First-principles data

With DD-PBE0 on HSE06 geometries, we obtain for Sc on Zr's site next to a vacancy of O in monoclinic ZrO2 (space group P21/c) (charge 0, spin 1/2, on the O site with 3 Zr at a mean 2.09 Å, about C1 symmetry, nucleus: O with 4 Zr at 2.11 to 2.28 Å, 4.97 Å from the atom with the most spin) an isotropic ¹⁷O hyperfine coupling a of -6.26 MHz, an axial ¹⁷O hyperfine coupling b (A∥ = a + 2b) of -1.23 MHz and a net spin on the atom (in its Voronoi cell) of 0.009 electrons.
Calculations on P substituting for Si complexed with Al substituting for Si (PSi–AlSi) in hafnon (HfSiO₄) (charge -1, spin 1/2, about C1 symmetry, nucleus: O with 1 P at 1.69 Å and 2 Hf at 2.11 to 2.17 Å, 1.69 Å from the atom with the most spin) with PBEsol on HSE06 geometries (remark: this charge is never the stable one) yield an isotropic ¹⁷O hyperfine coupling a of -139 MHz, an axial ¹⁷O hyperfine coupling b (A∥ = a + 2b) of -24.7 MHz, a quadrupole coupling eQVzz/h of ¹⁷O of -3.91 MHz and a net spin on the atom (in its Voronoi cell) of 0.163 electrons.
With r²SCAN on HSE06 geometries, we obtain for H in an interstitial position complexed with Ca substituting for Hf (Hᵢ–Ca(Hf)) in monoclinic HfO₂ (charge 0, spin 1/2, about C1 symmetry, nucleus: O with 1 H at 1.78 Å, 2 Hf at 2.02 to 2.07 Å and 1 Ca at 2.24 Å, 2.76 Å from the atom with the most spin) (remark: this charge is never the stable one; in a test radical the isotropic part was over 25% off the all-electron value) an isotropic ¹⁷O hyperfine coupling a of -4.91 MHz and an axial ¹⁷O hyperfine coupling b (A∥ = a + 2b) of -4.03 MHz.
With DD-PBE0 on HSE06 geometries, we obtain for Mn substituting for Hf (MnHf) in ordered Hf₀.₅Zr₀.₅O₂ (space group Pc, No. 7) (polar orthorhombic phase, Hf and Zr in alternate (001) planes, charge 0, spin 3/2, about C1 symmetry, nucleus: O with 1 Mn at 1.90 Å, 1 Hf at 2.07 Å and 1 Zr at 2.21 Å, 1.9 Å from the atom with the most spin) an isotropic ¹⁷O hyperfine coupling a of 1.08 MHz, an axial ¹⁷O hyperfine coupling b (A∥ = a + 2b) of 4.29 MHz, a quadrupole coupling eQVzz/h of ¹⁷O of -5.00 MHz and a net spin on the atom (in its Voronoi cell) of -0.019 electrons.
With PBEsol on HSE06 geometries, we obtain for N substituting for O complexed with Li substituting for Ga (NO–LiGa) in beta-Ga₂O₃ (charge 0, spin 1/2, on the O site with 3 Ga at a mean 1.91 Å and the Ga site with 6 O at a mean 2.00 Å, about C1 symmetry, nucleus: O with 3 Ga at 1.83 to 1.94 Å, 2.83 Å from the atom with the most spin) an isotropic ¹⁷O hyperfine coupling a of -6.65 MHz, an axial ¹⁷O hyperfine coupling b (A∥ = a + 2b) of -3.86 MHz, a quadrupole coupling eQVzz/h of ¹⁷O of 6.63 MHz and a net spin on the atom (in its Voronoi cell) of 0.022 electrons.
With PBEsol on HSE06 geometries, we obtain for Cr on La's site in hexagonal La2O3 (space group P-3m1) (charge 0, spin 3/2, about Cs symmetry, nucleus: O with 1 Cr at 1.86 Å and 3 La at 2.37 to 2.39 Å, 1.86 Å from the atom with the most spin) an isotropic ¹⁷O hyperfine coupling a of 1.32 MHz, an axial ¹⁷O hyperfine coupling b (A∥ = a + 2b) of 3.71 MHz, a quadrupole coupling eQVzz/h of ¹⁷O of -3.52 MHz and a net spin on the atom (in its Voronoi cell) of 0.054 electrons.
Calculations on Ni on Ti's site in anatase TiO2 (space group I41/amd) (charge +1, spin 1/2, about Cs symmetry, nucleus: O with 1 Ni at 1.84 Å and 2 Ti at 2.17 to 2.39 Å, with the most spin) with HSE06 (remark: a lower, rearranged state exists) yield an isotropic ¹⁷O hyperfine coupling a of -58.6 MHz, an axial ¹⁷O hyperfine coupling b (A∥ = a + 2b) of -133 MHz, a quadrupole coupling eQVzz/h of ¹⁷O of -12.9 MHz, a field-gradient asymmetry η of 0.88, a net spin on the atom (in its Voronoi cell) of 0.929 electrons and a net s spin on the atom (in its PAW sphere) of 0.014 electrons.
With DD-PBE0 on HSE06 geometries, we obtain for La substituting for Al complexed with Ga substituting for Al (LaAl–GaAl) in corundum (Al₂O₃) (charge -1, spin 1/2, about C1 symmetry, nucleus: O with 3 Al at 1.81 to 1.92 Å and 1 Ga at 1.98 Å, 1.98 Å from the atom with the most spin) (remark: this charge is never the stable one) an isotropic ¹⁷O hyperfine coupling a of -168 MHz, an axial ¹⁷O hyperfine coupling b (A∥ = a + 2b) of -17.6 MHz, a quadrupole coupling eQVzz/h of ¹⁷O of 1.96 MHz and a net spin on the atom (in its Voronoi cell) of 0.114 electrons.
With HSE06, we obtain for Ge on Y's site next to Zr on Y's site in cubic Y2O3 (space group Ia-3) (charge +1, spin 1/2, on the Y site with 6 O at a mean 2.28 Å and the Y site with 6 O at a mean 2.28 Å, about C1 symmetry, nucleus: O with 1 Ge at 1.84 Å and 3 Y at 2.33 to 2.44 Å, 1.84 Å from the atom with the most spin) (remark: this charge is never the stable one) an isotropic ¹⁷O hyperfine coupling a of -49.8 MHz, an axial ¹⁷O hyperfine coupling b (A∥ = a + 2b) of -13.7 MHz, a quadrupole coupling eQVzz/h of ¹⁷O of -4.54 MHz, a field-gradient asymmetry η of 0.35, a net spin on the atom (in its Voronoi cell) of 0.081 electrons and a net s spin on the atom (in its PAW sphere) of 0.006 electrons.
Calculations on Zn substituting for Ti (ZnTi) in tetragonal SrTiO₃ (space group I4/mcm, No. 140) (charge -1, spin 1/2, about C1 symmetry, nucleus: O with 2 Ti at 1.98 to 2.10 Å and 3 Sr at 2.70 to 2.80 Å, 2.34 Å from the atom with the most spin) with HSE06 (remark: this charge is never the stable one; some of the distortion may be the host's own) yield an isotropic ¹⁷O hyperfine coupling a of -48.7 MHz, an axial ¹⁷O hyperfine coupling b (A∥ = a + 2b) of -65.6 MHz, a quadrupole coupling eQVzz/h of ¹⁷O of -6.84 MHz, a field-gradient asymmetry η of 0.34, a net spin on the atom (in its Voronoi cell) of 0.414 electrons and a net s spin on the atom (in its PAW sphere) of 0.009 electrons.
With HSE06, we obtain for Cu in an interstitial position complexed with Ga substituting for Si (Cuᵢ–Ga(Si)) in α-quartz SiO₂ (space group P3₂21, No. 154) (charge -1, spin 1/2, about C1 symmetry, nucleus: O with 1 Si at 1.60 Å, 1 Ga at 1.85 Å and 1 Cu at 1.96 Å, 1.96 Å from the atom with the most spin) (remark: this charge is never the stable one) an isotropic ¹⁷O hyperfine coupling a of -42.1 MHz, an axial ¹⁷O hyperfine coupling b (A∥ = a + 2b) of -3.76 MHz, a net spin on the atom (in its Voronoi cell) of 0.025 electrons, a net s spin on the atom (in its PAW sphere) of 0.005 electrons and a net p spin on the atom (in its PAW sphere) of 0.015 electrons.
With r²SCAN on HSE06 geometries, we obtain for Sn substituting for Zn complexed with Mg substituting for Zn (SnZn–MgZn) in B4 ZnO (charge +1, spin 1/2, about Cs symmetry, nucleus: O with 1 Sn at 2.02 Å and 3 Zn at 2.04 to 2.05 Å, 2.02 Å from the atom with the most spin, mean of 2 alike) (remark: probably depends on the cell's size; in a test radical the isotropic part was over 25% off the all-electron value) an isotropic ¹⁷O hyperfine coupling a of -109 MHz and an axial ¹⁷O hyperfine coupling b (A∥ = a + 2b) of -8.19 MHz.
Calculations on Ga on Mg's site next to Sc on Mg's site in MgO (space group Fm-3m) (charge -1, spin 1/2, about C2v symmetry, nucleus: O with 5 Mg at 2.03 to 2.13 Å and 1 Sc at 2.20 Å, 2.2 Å from the atom with the most spin, mean of 2 alike) with PBEsol on HSE06 geometries (remark: not a gapped ground state in this method) yield an isotropic ¹⁷O hyperfine coupling a of -5.94 MHz, an axial ¹⁷O hyperfine coupling b (A∥ = a + 2b) of -3.49 MHz and a net spin on the atom (in its Voronoi cell) of 0.030 electrons.